Formula & Symmetry & System & Theory & Surface energy per unit area [J m⁻²] \\
\hline
BaIrNiCu & R3m & (11-20) surface, 8.4 Å film & MACE-MPA-0 (machine-learned potential) & 1.08 \\